First-principles data

rev-vdW-DF2//r²SCAN+rVV10 gives the reaction O-H* + O-Co(iPr-amd)* → (O)2Co* + HiPr-amd (later ligand exchange; following O-H* + Co(iPr-amd)2 → O-Co(iPr-amd)* + HiPr-amd; the grafted Co is bonded to one O of the surface; iPr-amd = N,N'-diisopropylacetamidinato) on amorphous SiO2 with an areal OH density of 4.1 groups/nm² (1.45 nm² surface cell) (remark: not checked against measurements; may be largely strain; one patch of a glass that a learned potential made; the reference surface isn't in its lowest form) an energy required to desorb the gaseous product of 2.07 eV. ωB97M-V//r²SCAN+rVV10 gives the etch step (*N)2(*NH)SiF + HF(g) + H2O(g) → (*N)(*NH)SiF2 + *NH + H2O(g) (HF breaking the Si-N back bond (to *N), with H2O as the proton's relay) on β-Si3N4(0001) with 6.0 NH2 and 6.0 NH per nm² (1.50 nm² cell) (remark: not checked against measurements; a better way to the gas may need less) an E_des(product) of 0.44 eV.